First-principles data

According to SCAN, Sc6SnGeN (F-43m) (remark: doubtful: it includes the strain energy of another functional's geometry) has a mixing energy relative to Sc6Sn2N and Sc6Ge2N in the Fm-3m structure of 9.593 meV per atom.